Task: estimate the r2SCAN+U result for triclinic BiNiO$_{3}$.
Answer: modulus of rigidity 66 GPa and modulus of elasticity 170 GPa